Simulation summary

## Sr2Pb2SiGe in Pmn21
hybrid DFT (HSE06) results
calculated energy band gap: 0.00 eV

## In$_{2}$Ir$_{3}$V in P4/mmm, no. 123
DFT (PBEsol) results
C33: 310.7 GPa
C44: 83.70 GPa
ν (Hill average): 0.329
v$_{L}$ (polycrystal): 4.678 km/s
aggregate shear-wave velocity V$_{S}$: 2.362 km/s
Debye temperature (elastic): 316.2 K

## CoNbTi$_{2}$Hf$_{3}$Sb$_{2}$ in Amm2, no. 38
HSE12s results
calculated energy band gap: 0.00 eV

## BaCrO4 in Pnma
hybrid DFT (HSE06) results
calculated energy band gap: 4.55 eV
experimental value: band gap 2.63 eV

## CdS in R3m, no. 160, neutral H$_{\mathrm{i}}$, 24-site supercell
DD-r²SCANH results
remark: doubtful
net spin magnetic moment per cell: 0.500 μB
largest on-site spin moment: 0.118 μB

## MgSbSe$_{2}$I in C2/m, no. 12
hybrid DFT (HSE06) results
atomic volume: 28.3 A^3/atom

## Cu$_{6}$Ni in P$\bar{1}$, no. 2
DFT (r2SCAN) results
average DOS within approximately ±0.4 eV of the Fermi level: 0.453 states/eV per atom

## TaNb14Mo in P4/mmm, neutral N interstitial, 32-atom cell
DFT (PBEsol) results
average DOS within approximately ±0.4 eV of the Fermi level: 1.093 states/eV per atom

## akimotoite (MgSiO$_{3}$), Fe$_{\mathrm{Si}}$, Fe doping level: 25%
r²SCAN+rVV10 results
remark: doubtful: the run may have ended in a false, metastable or unconverged electronic or spin state
net spin magnetic moment per cell: 4 μB
largest on-site spin moment: 3.356 μB

## LuB12 in Fm-3m, (001) surface, 7.4 Å film
DFT (PBEsol) results
γ$_{surf}$: 4.04 J/m²

## VOF in P4$_{1}$2$_{1}$2, no. 92, (001) slab, d$_{slab}$ = 7.6 Å
HSE12 results
calculated energy band gap: 2.96 eV

## TaCo2NiSi5, (11-20) film, about 8 Å thick (on the ordered crystal's own axes), with Pt for the outermost Co
N12 results
average DOS within approximately ±0.2 eV of the Fermi level: 0.413 states/eV per atom

## Pd$_{2}$BaSb$_{2}$ in P4/nmm, no. 129, As$_{\mathrm{Sb}}$ (4-fold site), 1 in every 12 substituted
optB88-vdW results
average DOS within approximately ±0.4 eV of the Fermi level: 0.518 states/eV per atom

## InAu in P6$_{3}$/mmc, no. 194
DFT (PBEsol) results
average DOS within approximately ±0.4 eV of the Fermi level: 0.405 states/eV per atom

## In$_{2}$Mg$_{5}$Sr in Immm, no. 71, neutral In$_{\mathrm{Mg}}$ (9-fold site), 24-site supercell
DFT (PBEsol) results
remark: doubtful: it relaxed to a cell whose proportions differ from the given one's by over 8%
average DOS within approximately ±0.4 eV of the Fermi level: 0.397 states/eV per atom

## ZrHfS$_{2}$Te$_{2}$, two-dimensional crystal
hybrid DFT (HSE06) results
calculated energy separation between the highest filled and lowest empty states: 0.070 eV

## V$_{3}$C$_{2}$ in R$\bar{3}$c, no. 167, (0001) slab, d$_{slab}$ = 4.6 Å
DFT (r2SCAN) results
mean nearest-neighbour (NN) spacing: 1.918 angstrom
film thickness (nucleus to nucleus): 4.048 angstrom
minimum nearest-neighbour distance: 1.899 angstrom

## Cu$_{4}$Ac$_{4}$O$_{4}$Se$_{3}$S in I4mm, no. 107
DFT (r2SCAN) results
E$_{f}$: -2.24 eV atom⁻¹

## SnIn$_{2}$Rh$_{2}$ in P4/mbm, no. 127, (100) slab, d$_{slab}$ = 10.6 Å
r²SCAN+SOC results
electron work function: 4.47 eV

## shandite-type Sn$_{2}$Co$_{3}$S$_{2}$, neutral V$_{\mathrm{S}}$, 28-site supercell
DFT (PBEsol) results
average outward displacement of the defect's nearest neighbors: -0.030 angstrom
largest displacement of a host atom: 0.130 angstrom

## TaZrHfS$_{6}$ in Cm, no. 8, two-dimensional crystal, 2-layer
r²SCAN+D3(BJ) results
remark: doubtful
electron work function: 5.29 eV

## SrRuP2O8 in C2/m, Ge substituting for P, 1 in 6
r²SCAN+D3(BJ)-ATM results
net spin magnetic moment per cell: 7 μB
largest on-site spin moment: 1.429 μB

## Sr$_{4}$Rb$_{3}$CsSb$_{4}$ in I4mm, no. 107
hybrid DFT (HSE06) results
incompressibility: 16 GPa

## NbMo3S8, neutral Mo vacancy (site 3 of 3) in a sheet, 36-atom cell, from the pure elements
DFT (r2SCAN) results
E$_{form}$: 6.85 eV